Simulation summary

Compound; Space group; Case; Method; Remark; Result
reaction chd* → cyclo[CH2CHCHCHCHCH]* + H* on Rh(111) precovered with 1.3 hfac per nm²; -; 1.57 nm² cell, chd: 1,3-cyclohexadiene, hfac: hexafluoroacetylacetonate; rev-vdW-DF2; "this method missed its lab check on clean surfaces' barriers; any barrier to entering the layer is left out"; transition-state energy relative to the gas-phase reactant -2.38 eV
gaseous TaF5(NMe3); -; name: pentafluoro(trimethylamine)tantalum; G0W0@ωB97X-D3(BJ)//ωB97X-D3(BJ); not checked against measurements; "ionisation energy of occupied level 19, counted from the highest, degenerate levels grouped 18.0 eV; ionisation energy of occupied level 20, counted from the highest, degenerate levels grouped 21.2 eV; ionisation energy of occupied level 21, counted from the highest, degenerate levels grouped 24.1 eV; ionisation energy of occupied level 22, counted from the highest, degenerate levels grouped 30.1 eV; ionisation energy of occupied level 23, counted from the highest, degenerate levels grouped 35.5 eV; ionisation energy of occupied level 24, counted from the highest, degenerate levels grouped 36.3 eV"
isolated Al adatom on Al(111) with 0.25 ML of Ti substituted into the surface layer; -; -; r2SCAN+rVV10; the added element's arrangement is assumed; "shortest interatomic distance to Al at the equilibrium adsorption site (lowest in energy) 2.68 Å; z_ad − z_top(clean) at the lowest-energy site 1.98 Å; unsigned Hirshfeld spin moment of the adatom in its ground-state adsorption site 0.00 Bohr magnetons"
amorphous Ga-Zn oxide (Ga:Zn = 1:2); -; "O atom (bonded to 4 Zn; 2.97 Å from the defect) at an O vacancy (charge 0; the missing O was bonded to 1 Ga and 2 Zn; nearest metals Zn at 1.6 Å, Zn at 1.6 Å, Ga at 1.6 Å, Zn at 3.3 Å and Zn at 3.4 Å)"; r2SCAN; "such values missed their lab check; a learned potential made the glass"; "¹⁷O quadrupolar coupling constant C_Q -2.26 MHz; EFG asymmetry parameter η 0.85"
hydrogen-covered silicon (111) surface; -; neutral N atom on Si's site, surface cell area 1.15 nm²; rev-vdW-DF2//r2SCAN+rVV10; "r2SCAN+rVV10 missed its lab check; includes a rearrangement of the surface"; "segregation energy from the eighth atomic layer to the top atomic layer (negative if favourable) -0.87 eV; energy change on moving the substituent from the eighth atomic layer to the second (negative if favourable) -0.59 eV; energy of segregation from the 8th to the 3rd atomic layer (negative when favoured) -0.38 eV; ΔE_seg from layer 8 to layer 4 (negative values favour segregation) -0.12 eV"
substitutional Nb on one Si site 4.2 Å below the Si-terminated TaSi2(10-12) surface; -; -; rev-vdW-DF2; this method missed its lab check on pure metals; substitution energy of Nb for Si relative to bulk Nb and bulk Si 1.84 eV
amorphous GaZnO_x (Ga/Zn = 1/5); -; "Zn atom (bonded to 4 O; 2.47 Å from the defect) at interstitial H (charge +1; as a hydroxyl; nearest metals Zn at 2.4 Å, Zn at 2.5 Å, Zn at 2.5 Å, Zn at 2.6 Å and Zn at 2.8 Å)"; r2SCAN; "such values missed their lab check; a learned potential made the glass; includes a lasting rearrangement of the glass"; "⁶⁷Zn quadrupole coupling C_Q (eQV_zz/h) 17.8 MHz; EFG asymmetry parameter η 0.80"
the aqueous cleavage of the Sn-O bond of Sn(CH3)2(OH)-OSn(OH)2CH3 (a cluster model of a tin-oxo resist) by H2O2 (keeping its O-O bond); -; 3 further explicit waters, etchant at 1 mol/L, a path on which the metal first binds the new group; PBE0-D3(BJ)/SMD//B3LYP-D4; "this method missed its lab check; the change with temperature is unreliable; rough, as its top isn't a saddle; the metal has fewer neighbors than in many solids, so may react far more easily than its film; the metal may hold too few waters; ωB97M-V's barriers on metals are below measured ones; forms with a further bridge, which can be much lower, were left out"; lg(k/s⁻¹) per bond from Eyring theory at 80 °C and c(etchant) = 1 mol/L 8.5
wurtzite AlN; -; Re_Al, total spin moment of 5 μB in the -1 charge state and 4 μB in the -2 charge state, with a metastable structure in the -2 charge state; DD-r2SCAN; such values missed their lab check; "classical (Franck-Condon) emission energy for radiative electron capture at charge -1 0.10 eV; vertical defect-to-conduction-band transition energy, initial charge -2 1.77 eV; E_em for hole capture at q = -2 (vertical, if radiative) 4.88 eV; vertical hole photoionization energy of the defect in charge state -1 6.55 eV"
interstitial Mn in a-SiN:H with 20 at.% H; -; Fermi level in the centre of the gap; DD-PBE0 on r2SCAN geometries; "not checked against measurements; the glass is a bond-switching model; no lower charge was tried; the guest binds to a flaw of the glass in some cells"; equilibrium charge state 0.00 e
interstitial Ga in amorphous La2Si2O7; -; in charge state +3, mean value across supercells; HSE06 on r2SCAN geometries; "not checked against measurements; a learned potential made the glass; a lower path may be missing"; E_m (10 Å, from lowest-energy site) 3.33 eV
hexafluoroacetylacetone (enol) adsorbed on hydroxylated monoclinic HfO2(-111), with 2.3 terminal OH, 2.3 bridging OH and 2.3 H2O per nm²; -; coverage 0.76 per nm², intact; r2SCAN+rVV10; "at best metastable, as a reacted form is lower in r2SCAN+rVV10; a bond of the surface opens"; "surface distortion energy 2.45 eV; adsorbate preparation energy 2.15 eV; E_int between the deformed adsorbate and surface -5.53 eV; non-local dispersion part of the adsorption energy -0.73 eV"
alpha-MoO3; -; Br_O, 4c site, 1-fold coordinated by molybdenum, average site–Mo distance 1.67 Å; DD-RSH-CAM; this charge state isn't settled; "r_min(Br–Mo), charge state q = -4 2.36 Å; Br off-site displacement, q = -4 0.31 Å"
decomposition RuH* ⟶ Ru* + H* over Al/Ru-terminated RuAl(110); -; -; harmonic transition-state theory on rev-vdW-DF2; this method missed its lab check on barriers; "log10(k_f/s⁻¹) at 200 °C 13.0; log10(k_f/s⁻¹) at 300 °C 13.1; log10(k_f/s⁻¹) at 400 °C 13.1; lg(k_rev/s⁻¹) at 300 °C, site-normalised, unit coverages 10.0"
InGaZnO4; P2/m, No. 10; nearest-neighbor W_In–V_Ga pair, Ga and Zn ordered in rows, charge -1, spin 1/2, on the In site with 6 O at a mean 2.19 Å, about C1 symmetry, nucleus: In with 6 O at 2.13 to 2.31 Å, 3.34 Å from the atom with the most spin; r2SCAN on HSE06 geometries; sensitive to the k-mesh; "indium-115 quadrupole coupling constant eQV_zz/h 237 MHz; Voronoi atomic spin population ρ 0.018 electrons"
aqueous conversion of [Ni(NH3)(H2O)5]³⁺ (octahedral, doublet) to [Ni(NH3)(H2O)5]³⁺ (octahedral, quartet); -; -; ωB97M-V/SMD//B3LYP-D4 with no outer waters; not checked against measurements; standard free energy change ΔG° at 25 °C 65.6 kJ/mol
the reactant complex of the gas-phase oxidative addition IrCp + CH3CH2I → Ir(C2H5)CpI; -; triplet; PW6B95-D3(BJ)//ωB97X-D3(BJ); "not checked against measurements; strong spin-orbit coupling is left out"; ΔH(298 K) relative to separated reactants -147.2 kJ/mol
bare In0.5Ga0.5As(110); -; O atom (bonded to 2 O) of intact adsorbed O3, coverage 0.69 per nm²; PBEsol ΔSCF on r2SCAN+rVV10 geometries; "its lab check passed, but had no case like this; the alloy is an ordered stand-in; at best metastable, as a reacted form is lower; less sure, as electrons probably drifted into a level that the hole pulls down"; binding energy E_b of the oxygen 1s level with respect to the vacuum level of the surface without adsorbates (calibrated to one measured line) 538.12 eV
Ga2O3 in the amorphous state; -; "O atom (bonded to 2 Ga; to 3 Ga without the defect; 2.49 Å from the defect) at an O vacancy (charge +2; the missing O was bonded to 2 Ga; nearest metals Ga at 2.5 Å, Ga at 2.9 Å, Ga at 3.2 Å, Ga at 3.4 Å and Ga at 3.6 Å)"; LAK on r2SCAN geometries; "such values missed their lab check; a learned potential made the glass; includes a lasting rearrangement of the glass"; ¹⁷O quadrupolar coupling constant C_Q 5.27 MHz
bare, unpassivated (111) Cu2O; -; O atom (bonded to C, and to Cu of the surface) of intact adsorbed acetic acid, coverage 0.81 × 10¹⁴ cm⁻²; r2SCAN ΔSCF on r2SCAN+rVV10 geometries; "its lab check passed, but had no case like this; another termination may be more stable; the surface is metastable, as it has a lower form; includes a rearrangement of the slab"; "binding energy E_b of the oxygen 1s level with respect to the vacuum level of the surface without adsorbates (calibrated to one measured line) 538.02 eV; binding energy offset of the oxygen 1s photoemission peak from the substrate's own peak 2.29 eV; O 1s XPS shift due to initial-state effects, measured from the substrate's own peak 0.47 eV; final-state contribution to the O 1s core-level shift relative to the substrate peak 1.82 eV"
the reaction Al(CH3)3I* → Al(CH3)3* + I* on Al-terminated Al3Ta(110) precovered with 8.6 C per nm²; -; 1.4 nm² cell; r2SCAN+rVV10//rev-vdW-DF2; "the same calculation in rev-vdW-DF2 missed its lab check on clean surfaces' barriers; the layer has a lower arrangement that the search missed; the surface itself rearranges; counts from the reactant's rearranged layer; may include a further rebuilding of the surface; the saddle is mainly another motion than the bond's breaking; the clean surface's value is doubtful"; TS energy shift, covered minus clean surface, gas-referenced -1.37 eV
cubic SrTiO3 (Pm-3m) with Si on 6.25% of the Ti sites (1.0×10²¹ cm⁻³); -; periodic array of neutral dopants, at the undoped r2SCAN lattice, no spin-orbit coupling; HSE06 on r2SCAN geometries; this method missed its lab check; calculated change in the gap between the host-like VBM and CBM on doping -0.027 eV
neutral Mo–O bond hydrolysis in MoO2(OH)–OMoO2OH (MoO3 cluster model) in water; -; in water alone, 1 additional explicit solvent water, hydrolytic cleavage; r2SCAN-D4/SMD//B3LYP-D4; "this method missed its lab check; includes the metal's uptake of water; the metal may hold too few waters; forms with a further bridge, which can be much lower, were left out"; "Gibbs energy change ΔG for forming the prereaction complex from the separated reactants at 25 °C -6.4 kJ/mol; Gibbs energy of the transition state relative to the separated reactants (Mo-O breaks and 2 H transfers, 25 °C) 17.9 kJ/mol; free energy of the product complex with respect to the isolated reactants at 25 °C 8.9 kJ/mol"
clean (111) surface of copper; -; "C atom (bonded to 3 H and As; one of 3 alike) of intact adsorbed AsMe3, coverage 1.14 × 10¹⁴ cm⁻²"; RPBE ΔSCF on r2SCAN+rVV10 geometries; "its lab check passed, but had no case like this; the hole is probably overscreened in this small cell"; BE(C 1s) relative to the Fermi edge with single-line experimental calibration 284.74 eV